Calculated properties

Task: estimate the SevenNet-l3i5+D3(BJ) (machine-learned potential) result for Br substituting for Te (site 1 of 3) in Ga8Te3Se4S (space group P1) (1 in 6).
Answer: substitutional energy -0.51 eV

Q: What does r2SCAN meta-GGA give for Ta on the Sn site in D019 Ti₃Sn (space group P6₃/mmc) (1 in 6)?
A: The substitutional energy is 1.74 eV.